DFT results

- rhombohedral ordered Zr$_{0.5}$Ti$_{0.5}$N (space group R$\bar{3}$m, rhombohedral), neutral Vac$_\text{Ti}$, supercell of 28 atoms: BLYP mean density of states in a window of roughly ±0.4 eV centred on E$_F$ 0.298 states/eV per atom
- tetragonal CoWSi$_4$ (space group P4/mmm, tetragonal), neutral W$_\text{i}$, supercell of 24 atoms: DFT-PBEsol mean density of states in a window of roughly ±0.4 eV centred on E$_F$ 0.377 states/eV per atom
- rhombohedral Ga$_2$NAs (space group R3m, rhombohedral), S$_\text{N}$, x_S = 14.3%: DFT-PBEsol mean density of states in a window of roughly ±0.4 eV centred on E$_F$ 0.196 states/eV per atom
- NbW3Se8 (space group P-6m2): r2SCAN+rVV10 mean density of states in a window of roughly ±0.4 eV centred on E$_F$ 0.228 states/eV per atom